Calculated properties

At the r2SCAN meta-GGA level, MgRh$_3$Ga$_2$ [#164] shows a 4d-projected electron count per Rh site in the occupied bands of 8.5, a centre of gravity of the occupied Rh 4d states with respect to the Fermi energy of -2.56 eV, a 4s-projected electron count per Ga site in the occupied bands of 1.1, a centre of gravity of the occupied Ga 4s states with respect to the Fermi energy of -7.49 eV, a 4p-projected electron count per Ga site in the occupied bands of 2.2 and a centre of gravity of the occupied Ga 4p states with respect to the Fermi energy of -3.90 eV.
At the r2SCAN meta-GGA level, MnAu$_2$Zn [#123] shows a 3d-projected electron count per Mn site in the occupied bands of 5.5, a centre of gravity of the occupied Mn 3d states with respect to the Fermi energy of -3.40 eV, a 5d-projected electron count per Au site in the occupied bands of 9.7, a centre of gravity of the occupied Au 5d states with respect to the Fermi energy of -5.06 eV, a 3d-projected electron count per Zn site in the occupied bands of 10 and a centre of gravity of the occupied Zn 3d states with respect to the Fermi energy of -7.69 eV.
According to r2SCAN meta-GGA, Hf2(AsO4)2(SO4) [Cc] has a 5d-projected electron count per Hf site in the occupied bands of 1.7, a centre of gravity of the occupied Hf 5d states with respect to the top of the valence band of -3.51 eV, a 4s-projected electron count per As site in the occupied bands of 0.5, a centre of gravity of the occupied As 4s states with respect to the top of the valence band of -8.26 eV, a 4p-projected electron count per As site in the occupied bands of 1.1 and a centre of gravity of the occupied As 4p states with respect to the top of the valence band of -4.54 eV.
According to r2SCAN meta-GGA, U$_2$Ta$_3$Ge$_4$ [#62] has a 4s-projected electron count per Ge site in the occupied bands of 1.2, a centre of gravity of the occupied Ge 4s states with respect to the Fermi energy of -9.17 eV, a 4p-projected electron count per Ge site in the occupied bands of 2.7 and a centre of gravity of the occupied Ge 4p states with respect to the Fermi energy of -3.28 eV.
At the r²SCAN+rVV10 level, Rb2BeGeBr6 [R3] shows a 4p-projected electron count per Rb site in the occupied bands of 6.0, a centre of gravity of the occupied Rb 4p states with respect to the top of the valence band of -10.34 eV, a 4s-projected electron count per Ge site in the occupied bands of 1.9, a centre of gravity of the occupied Ge 4s states with respect to the top of the valence band of -5.73 eV, a 4p-projected electron count per Ge site in the occupied bands of 1.8 and a 4p-projected electron count per Br site in the occupied bands of 5.4.
At the r2SCAN meta-GGA level, CaNiGa$_2$ [#63] shows a 3d-projected electron count per Ni site in the occupied bands of 8.9, a centre of gravity of the occupied Ni 3d states with respect to the Fermi energy of -1.93 eV, a 4s-projected electron count per Ga site in the occupied bands of 1.3, a centre of gravity of the occupied Ga 4s states with respect to the Fermi energy of -6.42 eV, a 4p-projected electron count per Ga site in the occupied bands of 2.5 and a centre of gravity of the occupied Ga 4p states with respect to the Fermi energy of -2.88 eV.
At the r2SCAN meta-GGA level, Zr4AuGe [P4/mcc] shows a 4p-projected electron count per Ge site in the occupied bands of 3.0 and a centre of gravity of the occupied Ge 4p states with respect to the Fermi energy of -2.88 eV.
According to r²SCAN+rVV10, K2NaHoCl6 [P21/c] has a 3p-projected electron count per K site in the occupied bands of 6.0, a centre of gravity of the occupied K 3p states with respect to the top of the valence band of -10.82 eV, a 5d-projected electron count per Ho site in the occupied bands of 1.7, a 3p-projected electron count per Cl site in the occupied bands of 5.6 and a centre of gravity of the occupied Cl 3p states with respect to the top of the valence band of -0.83 eV.
According to r2SCAN meta-GGA, Na$_4$Tl$_3$CoO$_8$ [#166] has a 6s-projected electron count per Tl site in the occupied bands of 0.8, a centre of gravity of the occupied Tl 6s states with respect to the top of the valence band of -5.70 eV, a 6p-projected electron count per Tl site in the occupied bands of 0.8, a centre of gravity of the occupied Tl 6p states with respect to the top of the valence band of -3.39 eV, a 3d-projected electron count per Co site in the occupied bands of 7.2 and a centre of gravity of the occupied Co 3d states with respect to the top of the valence band of -1.14 eV.
At the r2SCAN meta-GGA level, HfRhIrZn [#216] shows a 3d-projected electron count per Zn site in the occupied bands of 10 and a centre of gravity of the occupied Zn 3d states with respect to the Fermi energy of -7.41 eV.
According to r2SCAN meta-GGA, Y$_6$Ni$_2$Sb [#71] has a 5p-projected electron count per Sb site in the occupied bands of 3.8 and a centre of gravity of the occupied Sb 5p states with respect to the Fermi energy of -3.32 eV.
According to r2SCAN meta-GGA, Cs$_2$MoIO$_4$F$_5$ [#36] has a 5p-projected electron count per Cs site in the occupied bands of 6.0, a centre of gravity of the occupied Cs 5p states with respect to the top of the valence band of -5.01 eV, a 4d-projected electron count per Mo site in the occupied bands of 3.3, a centre of gravity of the occupied Mo 4d states with respect to the top of the valence band of -3.58 eV, a 5p-projected electron count per I site in the occupied bands of 2.1 and a centre of gravity of the occupied I 5p states with respect to the top of the valence band of -5.01 eV.
According to r²SCAN+rVV10, C$_8$H$_{20}$Cu$_4$N$_2$O$_{18}$P$_4$ [#2] has a 2p-projected electron count per N site in the occupied bands of 3.2, a centre of gravity of the occupied N 2p states with respect to the top of the valence band of -5.42 eV, a 1s-projected electron count per H site in the occupied bands of 0.5, a centre of gravity of the occupied H 1s states with respect to the top of the valence band of -6.51 eV, a 3d-projected electron count per Cu site in the occupied bands of 9.2 and a centre of gravity of the occupied Cu 3d states with respect to the top of the valence band of -2.11 eV.
At the r²SCAN+rVV10 level, ordered TlIn$_{0.5}$Al$_{0.5}$Te$_2$ [#5] shows a 3p-projected electron count per Al site in the occupied bands of 1.8, a 5s-projected electron count per Te site in the occupied bands of 1.7, a centre of gravity of the occupied Te 5s states with respect to the top of the valence band of -10.83 eV, a 5p-projected electron count per Te site in the occupied bands of 4.4 and a centre of gravity of the occupied Te 5p states with respect to the top of the valence band of -2.15 eV.
According to r2SCAN meta-GGA, Ag$_2$MgGaF$_7$ [#74] has a 4d-projected electron count per Ag site in the occupied bands of 10, a centre of gravity of the occupied Ag 4d states with respect to the top of the valence band of -0.88 eV, a 4s-projected electron count per Ga site in the occupied bands of 0.4, a centre of gravity of the occupied Ga 4s states with respect to the top of the valence band of -7.52 eV, a 4p-projected electron count per Ga site in the occupied bands of 0.6 and a centre of gravity of the occupied Ga 4p states with respect to the top of the valence band of -5.53 eV.
At the r2SCAN meta-GGA level, Sc$_2$AgAu$_3$ [#99] shows a 3d-projected electron count per Sc site in the occupied bands of 1.9, a centre of gravity of the occupied Sc 3d states with respect to the Fermi energy of -2.51 eV, a 4d-projected electron count per Ag site in the occupied bands of 9.8, a centre of gravity of the occupied Ag 4d states with respect to the Fermi energy of -5.21 eV, a 5d-projected electron count per Au site in the occupied bands of 9.6 and a centre of gravity of the occupied Au 5d states with respect to the Fermi energy of -4.95 eV.